DFT results

## Si, sulfur at a substitutional site, charge +1, spin 1/2, about Td symmetry, nucleus: Si with 4 Si at 2.34 to 2.37 Å, 2.34 Å from the atom with the most spin, mean of 12 alike
r²SCAN on HSE06 geometries results
Voronoi spin population of the atom: 0.007 electrons

## acac ligand detachment from Mo(acac)3* to give Mo(acac)2* + acac* on Mo(110) with Si preadsorbed at 11.4 × 10¹⁴ atoms/cm², 1.75 nm² cell, acac: acetylacetonate
optB88-vdW//rev-vdW-DF2 results
remark: the same calculation in rev-vdW-DF2 missed its lab check on clean surfaces' barriers; the barrier may be far too high, as the path may not begin at the reactant's lowest pose; the path may rise further; only an estimate, as no saddle converged
barrier height from the adsorbed reactant to the transition state: 1.12 eV
transition-state energy relative to the gas-phase reactant: -0.66 eV